- ScRhPdCu (space group Pmmm): HSE06 (remark: doubtful: it includes the strain energy of another functional's geometry) energy of formation -0.80 eV per atom
- LiScAlBiO$_6$ (space group R3), +1.5% uniaxial strain along [1-100]: HSE06 calculated band gap 2.73 eV
- HgZnTe$_2$ (space group R3m): PET-OMAD-S (machine-learned potential) volume 31.2 Å³ per atom
- Sb$_3$O$_4$Br (space group P4/mmm): MACE-MPA-0 (machine-learned potential) lowest optical phonon at the zone centre (negative if imaginary) -40.19 cm⁻¹
- Pt$_6$CdAg$_3$ (space group Pm), +1.5% biaxial strain in the (010) plane: HSE06 volume 16.3 Å³ per atom
- Sr$_2$PtAu$_3$ (space group R$\bar{3}$m): GGA-PBEsol elastic constant C33 160.6 GPa, elastic constant C44 39.35 GPa, Poisson's ratio (Hill average) 0.368, longitudinal speed of sound in a polycrystal 3.258 km/s, transverse speed of sound in a polycrystal 1.488 km/s, elastic Debye temperature 180.3 K
- Ca$_2$HgZnSe$_4$ (space group R3m): HSE06 (remark: without LO-TO splitting) top optical phonon 262 cm⁻¹
- MgCdHg3Se5 (space group R3m): r²SCAN density 6.548 g/cm³, mean distance to the nearest neighbour 2.642 Å, lattice constant a 4.340 Å, lattice constant c 52.85 Å, mean distance from the Se site to its 4 nearest neighbours 2.654 Å